When (2,4-dimethylpentadienyl)(ethylcyclopentadienyl)ruthenium adsorbed on a full inhibitor layer of acetic acid (bound by AcOH → C2H3O2* + ½ H2; 6.7 per nm²), less one molecule per cell, on clean copper (111) surface (1.48 nm² of surface per supercell) is calculated with r²SCAN+rVV10, the shortest distance from the molecule's Ru to an inhibitor's H is 3.12 Å, the height of the precursor's Ru above the undisturbed layer's top heavy atom is 2.6 Å and the net Bader charge of the adsorbed molecule is 0.01 e.